First-principles data

## trigonal In6P2As3Sb (P3m1), neutral vacancy on the In sublattice (V_In) (site 2 of 6), 36 atoms per supercell
r²SCAN+SOC results
DOS near EF (about ±0.4 eV): 0.493 states/eV per atom

## LaMn2BSi2 (P4/mmm), C substituting for B, 1 in 4
r²SCAN results
remark: doubtful: the cells may be in different spin or electronic states, so their differences needn't come from the stated change
substitution energy: 0.49 eV

## La2Sb (Pnma), (001) surface, 15.7 Å film
r²SCAN results
electron work function: 2.68 eV

## La4CoCl5 (C2/m), (100) surface, 16.0 Å film
OFR2 results
theoretical minimum direct band gap: 0.285 eV

## tetragonal Ga2S2Te (I4_1md), Cl replacing Te (Cl_Te), 1-in-6 replacement
LDA results
remark: doubtful: it includes the strain energy of another functional's geometry
substitution energy: 0.08 eV

## rhombohedral GaAl6PAs6 (R3m), neutral vacancy on the As sublattice (V_As) (site 2 of 6), 42 atoms per supercell
MS1 results
maximum local spin moment: 0.074 μ_B

## orthorhombic NaTaO3 (Cmcm)
r²SCAN results
cell length a: 7.723 angstrom
b-axis length: 7.807 angstrom
unit-cell parameter c: 7.823 angstrom

## monoclinic GdBiO3 (Cm), neutral vacancy on the O sublattice (V_O) (site 4 of 4), 30 atoms per supercell
PBEsol results
average outward relaxation of the first-neighbor shell around the defect: 0.013 angstrom
largest atomic shift in the host crystal: 0.339 angstrom